Computed values

formula & space group & system & method & remark & result \\
\hline
rutile VO$_{2}$ & - & - & DFT-r2SCAN & - & density of states within about 0.2 eV of the Fermi level 0.464 states/eV per atom; spin polarisation near the Fermi level 100 %; largest spin moment on one atom 1.126 μB \\
ThCr2Si2-type Pd$_{2}$LaAs$_{2}$(1 0 0) surface & - & t$_{film}$ = 8.5 Å & r2SCAN+SOC & doubtful & density of states within about 0.2 eV of the Fermi level 0.476 states/eV per atom \\
AgAu(10-10) surface & R-3m, #166 & t$_{film}$ = 4.2 Å & DFT-PBE & - & density of states within about 0.2 eV of the Fermi level 0.310 states/eV per atom \\
Ru$_{9}$Nb$_{2}$Ta(0001) surface & P-3m1, #164 & t$_{film}$ = 6.7 Å & DFT-PBEsol & - & density of states within about 0.2 eV of the Fermi level 1.287 states/eV per atom \\
B33 NiZr(0 0 1) surface & - & t$_{film}$ = 4.0 Å & DFT-PBE & - & density of states within about 0.2 eV of the Fermi level 1.101 states/eV per atom \\
MoLiC$_{2}$(11-20) surface & R-3m, #166 & t$_{film}$ = 6.1 Å & DFT-r2SCAN & - & density of states within about 0.2 eV of the Fermi level 0.190 states/eV per atom \\
WTiO4 & Imm2 & - & DFT-r2SCAN & - & density of states within about 0.2 eV of the Fermi level 0.182 states/eV per atom; spin polarisation near the Fermi level 62.25 %; largest spin moment on one atom 1.082 μB \\
SnPtMgLi(1 1 0) surface & F-43m, #216 & t$_{film}$ = 4.5 Å & DFT-PBEsol & - & density of states within about 0.2 eV of the Fermi level 0.463 states/eV per atom \\